Calculated properties

Crystal & Space group & Case & Theory & Remark & Result \\
\hline
FeSi & #225 & - & PET-OMat-S (machine-learned potential) & not the ground state & atomic volume 12.8 A^3/atom \\
NbO7Y3 & #63 & - & MACE-MPA-0+D3(BJ) (machine-learned potential) & without LO-TO splitting & ω_max(Γ) 872 1/cm \\
Ag2AsBiO6 & #146 & - & MACE-MPA-0 (machine-learned potential) & doubtful: it relaxed to a cell whose proportions differ from the given one's by over 8%; without LO-TO splitting & ω_max(Γ) 539 1/cm \\
HfN4NbZr2 & #65 & +1.5% (001) biaxial strain & PET-OMAD-S (machine-learned potential) & - & atomic volume 11.6 A^3/atom \\
Ge2Sn & #12 & biaxially strained by +3% in the (001) plane, cell otherwise fixed & MACE-MPA-0 (machine-learned potential) & - & strain energy 15.84 meV atom⁻¹; average in-plane stress (σxx + σyy)/2 (tensile > 0) 2.855 GPa \\
spinel CaS4Y2 & - & - & PET-OMAD-S+D3(BJ) (machine-learned potential) & - & ΔHf -2.22 eV atom⁻¹ \\
GaO3Sc & #155 & +1.2% (0001) biaxial strain & PBE & - & atomic volume 11.2 A^3/atom \\
CrZn3As2Cl2 & Cmm2 & - & PBEsol & - & density of states within about 0.2 eV of the Fermi energy 0.245 states/eV per atom; spin polarisation near the Fermi level 84.48 %; largest atomic spin magnetic moment 3.307 μB \\
Zn2SSe & R3m & - & PBE & - & ΔHf -0.75 eV atom⁻¹ \\
Nb2CN & P3m1 & - & WC & - & density of states within about 0.4 eV of the Fermi energy 0.394 states/eV per atom \\
O4SiTi & #65 & - & PBEsol & - & hole effective mass (harmonic mean over directions) 1.788 m₀; arithmetic mean of the Voigt and Reuss shear moduli 147.7 GPa; E_VRH 371.9 GPa; isotropic Poisson ratio (VRH) 0.259; aggregate compressional wave velocity VP 10.38 km/s \\
GaInO4Zn & #160 & ε_[0001] = -3%, uniaxial & MACE-MPA-0 (machine-learned potential) & - & strain energy 5.579 meV atom⁻¹; σ (uniaxial, tension positive) -4.723 GPa \\
CoMnNi3Pd3 & #115 & ε_[001] = -2%, uniaxial & SevenNet-l3i5 (machine-learned potential) & - & strain energy 1.788 meV atom⁻¹; σ (uniaxial, tension positive) -2.126 GPa \\
CsTiOSe & Pmm2 & - & MACE-MPA-0 (machine-learned potential) & - & atomic volume 28.4 A^3/atom \\
Ge3N8Sn3 & #6 & +0.75% (100) biaxial strain & SevenNet-l3i5+D3(BJ) (machine-learned potential) & - & strain energy 0.677 meV atom⁻¹; average in-plane stress (σxx + σyy)/2 (tensile > 0) 1.002 GPa \\
Ga3AlAs4 & Pmm2 & - & PBE & - & frequency of the lowest Γ-point optical mode (negative values denote imaginary frequencies) 71.98 1/cm \\